Crystal	Symmetry	System	Method	Remark	Result
Li2AuIn	F-43m	r2SCAN structure	LAK	-	ρλ at constant λ 9.79 ×10⁻¹⁶ Ω m²
Cu	Fm-3m	solute Mo on the (111) surface, unreconstructed, with the B step (close-packed, with a triangular microfacet), on the vicinal (332) surface with terraces 11.7 Å wide, one Mo per 7.6 Å of step	RPBE on rescaled PBEsol geometries	not checked against measurements; relaxed with another moment than this method's	energy gain on moving from the preferred terrace site to the preferred step site (positive if more stable at the step) 0.35 eV; ΔE_step per unit step length (Mo, terrace → step) -44 meV/Å; log10 of the step-to-terrace site occupancy ratio (most stable site of each, dilute Boltzmann estimate at 25 °C) 5.9; log10 of the step-to-terrace site occupancy ratio (most stable site of each, dilute Boltzmann estimate at 200 °C) 3.7; log10 of the step-to-terrace site occupancy ratio (most stable site of each, dilute Boltzmann estimate at 400 °C) 2.6
aqueous equilibrium [Bi(NH3)3(H2O)3]³⁺ + NH3 + H2O ⇌ [Bi(NH3)4(H2O)4]³⁺	-	-	PBE0-D3(BJ)/SMD//B3LYP-D4 with no outer waters	the same calculation in ωB97M-V/SMD missed its lab check; the method's mean absolute error on like measurements is 8.8 log units	log K for binding at 25 °C 2.9
Ga2O3 in the amorphous phase	-	O atom (bonded to 3 Ga; 3.22 Å from the defect) at an O vacancy (charge +2; the missing O was bonded to 3 Ga; nearest metals Ga at 1.9 Å, Ga at 2.0 Å, Ga at 2.1 Å, Ga at 2.7 Å and Ga at 2.9 Å)	HSE06 on r2SCAN geometries	such values missed their lab check; a learned potential made the glass; the sign means little, as η is near 1	C_Q (e²qQ/h) of ¹⁷O 4.95 MHz
the gas-phase dissociative ionization e⁻ + 4-MeOC6H4NH2 → C6H6NO (SMILES Nc1ccc([O])cc1) + CH3⁺ + 2 e⁻	-	parent molecule: 4-methoxyaniline	PBE0-D3(BJ)//ωB97X-D3(BJ)	-	thermochemical threshold Eth(0 K) 12.29 eV
gas-phase reaction Sn(NMe2)2(OiPr)2 → Sn(NMe2)2(OiPr) + OiPr	-	-	ωB97M(2)//PBE0-D3(BJ)	not checked against measurements	DH_298 (bond dissociation enthalpy) 327.1 kJ/mol
isolated neutral K–Mo diatomic system	-	lowest electronic state found, relative to the separate atoms	scalar-relativistic PBE0	not checked against measurements	potential energy of interaction with the atoms 2 Å apart 3.101 eV; potential energy of interaction with the atoms 2.2 Å apart 1.612 eV; potential energy of interaction with the atoms 2.4 Å apart 0.721 eV; potential energy of interaction with the atoms 2.6 Å apart 0.143 eV; potential energy of interaction with the atoms 2.8 Å apart -0.223 eV; potential energy of interaction with the atoms 3 Å apart -0.437 eV
BaF2	Fm-3m	cleavage fracture on (211) planes, fluorite-type structure, cut between atomic planes 1.26 Å apart, with Ba and F outermost on both sides	DFT-r2SCAN	on a k-mesh that may miss the band edges	theoretical Eg with the two halves rigidly pulled apart by 1.05 Å 6.16 eV; theoretical Eg with the two halves rigidly pulled apart by 1.4 Å 5.71 eV; theoretical Eg with the two halves rigidly pulled apart by 1.9 Å 5.17 eV; theoretical Eg with the two halves rigidly pulled apart by 2.6 Å 4.64 eV; theoretical Eg with the two halves rigidly pulled apart by 3.6 Å 4.25 eV
SiOCH, modeled as methylated amorphous SiO2 with 2.8 Si-CH3 and 1.4 OH per nm²	-	reaction OctPO3H2 → C8H18O3P* + H* (by O-H scission, opening one of the surface's Si-O bonds; OctPO3H2 = octylphosphonic acid), 2.90 nm² cell	HSE06-D3(BJ)//r2SCAN+rVV10	not checked against measurements; one patch of a glass that a learned potential made; the slab may have a lower form	energy of the adsorbed products relative to the separated reactants, with surface annealing -0.34 eV
the sublimation 1/2 In2(C7H13N2)2(Me)4(s) → InC9H19N2(g) (C7H13N2 has SMILES CC(C)[N-]C1=NCCC1)	-	molecular crystal, space group P21/c, 2 formula units per primitive cell, hypothetical packing copied from the Al analogue	PBE0-D4//rev-vdW-DF2	the same calculation in rev-vdW-DF2 missed its lab check on differences between like compounds; the real compound may be bridged, and far less volatile	static sublimation energy without vibrational contributions 108.1 kJ/mol; Δ_subH at 298 K (approximated by static Δ_subE − 2RT) 103.2 kJ/mol
Mo(CO)6 on an amorphous Si2N2O substrate functionalized with NH2 (1.7/nm²), OH (3.4/nm²) and NH (3.4/nm²)	-	coverage 0.85 per nm², intact	HSE06-D3//r2SCAN+rVV10	not checked against measurements; one small patch, and a learned potential made the glass; the surface is metastable, as it has a lower form	adsorption energy E_ads (negative = exothermic) -0.70 eV
the reaction Ir(acac)(CO)2* + H* → Ir(CO)2* + Hacac* on Ir(211)	-	Hacac: acetylacetone (enol), acac: acetylacetonate	harmonic transition-state theory on r2SCAN+rVV10//rev-vdW-DF2	the same calculation in rev-vdW-DF2 missed its lab check on barriers	log₁₀(k1/s⁻¹), forward step, per site with θ = 1 for each adsorbed reactant, T = 200 °C -9.3; log₁₀(k1/s⁻¹), forward step, per site with θ = 1 for each adsorbed reactant, T = 300 °C -5.3; log₁₀(k1/s⁻¹), forward step, per site with θ = 1 for each adsorbed reactant, T = 400 °C -2.5; base-10 logarithm of the per-site reverse rate constant in s⁻¹ at 300 °C and unit coverages -3.9
Ni3Si	Pm-3m	Ni_Si-V_Si pair	r2SCAN + transition-state theory with r2SCAN vibrations	this method missed its lab check on diffusion in compounds; uses lower magnetic states in which it wasn't relaxed	base-10 logarithm of the defect diffusivity in cm²/s at 300 °C -18.7
gas-phase dissociative ionization e⁻ + InH3(NMe3) → InH2(NMe3) + H⁺ + 2 e⁻	-	-	r2SCAN-D4//ωB97X-D3(BJ)	not checked against measurements	thermochemical threshold Eth(0 K) 16.67 eV
gas-phase reaction ZnCl(NEtMe) → Zn(NEtMe) + Cl	-	-	a collision-limit estimate on PBE0-D3(BJ)	not checked against measurements	log10 of an upper bound on the high-pressure rate constant in s⁻¹ at 200 °C -31.9; log10 of an upper bound on the high-pressure rate constant in s⁻¹ at 300 °C -23.3; log10 of an upper bound on the high-pressure rate constant in s⁻¹ at 400 °C -17.3
gaseous bis(1-dimethylamino-2-methyl-2-propoxo)germanium (Ge(dmamp)2)	-	O atom (bonded to C and Ge; O-C 1.41 Å, O-Ge 1.85 Å), isolated molecule	RPBE ΔSCF on r2SCAN+rVV10 geometries	-	O 1s core ionization energy (vacuum-level reference, calibrated using one measured peak) 535.44 eV; XPS chemical shift of O 1s vs. O bonded to 2 H in H2O(g) -4.46 eV